## ordered In$_{0.8}$Ga$_{0.2}$Sb (Imm2)
PET-OMAD-S+D3(BJ) (machine-learned potential) results
heat of formation: 0.00 eV/atom